CuSiO₃ (copper metasilicate) (Pmn2₁) was studied in DFT-r2SCAN (remark: doubtful: it relaxed to a cell whose proportions differ from the given one's by over 8%), where its energy of formation equals -1.83 eV/atom.